Simulation summary

[PET-OMat-S (machine-learned potential)] Rh2O3(II)-type indium sesquioxide, -3% equibiaxial strain in (010): frequency of the lowest Γ-point optical mode (negative values denote imaginary frequencies) = 92.50 cm⁻¹
[r²SCAN] ordered Sn0.125Si0.875 (space group P3m1), +2.4% equibiaxial strain in (0001): mean atomic volume = 22.7 Å³/atom
[PBEsol] Ca4IrRh3Ag2 (space group Cm): longitudinal acoustic velocity (polycrystalline average) = 4.280 km s⁻¹, aggregate shear-wave velocity VS = 2.127 km s⁻¹, Debye temperature from elastic constants = 259.3 K
[BLYP] K2InH5 (space group P4/mmm): theoretical bandgap = 1.43 eV
[PBEsol] Ba2CaSbBr2Cl (space group P4/mmm), constrained to the Sr2CaSbBr2Cl lattice (remark: without LO-TO splitting): highest phonon wavenumber at q = 0 (without LO–TO splitting) = 188 cm⁻¹
[rVV10] AgBS2 (space group C2/c), -2% equibiaxial strain in (001): total energy per atom referenced to zero strain = 4.548 meV/atom, average in-plane stress (σxx + σyy)/2 (tensile > 0) = -1.877 GPa
[HSE06] LuCoPO (space group P4/nmm), -0.75% equibiaxial strain in (001): net spin moment = 0.16 Bohr magnetons per atom
[LDA] NaRuF6 (space group P312) (remark: doubtful): me* = 5.93 m_0